According to DFT-PBEsol, RuAgGaAl (F-43m) has an incompressibility of 163 GPa.

According to TM, YZrZn2 (Fm-3m) has a density of states within about 0.2 eV of the Fermi energy of 1.016 states/eV per atom and a mean Fermi velocity ⟨vF⟩ of 2.421 10⁵ m/s.

At the DFT-HSE06 level, Co2C (dicobalt carbide) (Pnnm) (ε_biax = -1.5% in the (001) plane) shows a lowest zone-center optical phonon frequency (negative if imaginary) of 155.5 cm⁻¹.

According to WC, Ta5Pt (Cmmm) has a cell volume per atom of 17 A^3/atom.